HSE06 on r2SCAN geometries gives an O atom (bonded to 2 In and 1 Ga; 2.61 Å from the defect) at an O vacancy holding two H (charge 0; as two H on metals; the missing O was bonded to 4 In; nearest metals In at 2.1 Å, In at 2.2 Å, In at 2.3 Å, In at 2.4 Å and Ga at 3.2 Å) in a-In–Ga–Zn–O with cation ratio In:Ga:Zn = 4:1:1 (remark: such values missed their lab check; a learned potential made the glass) a ¹⁷O C_Q of 5.97 MHz.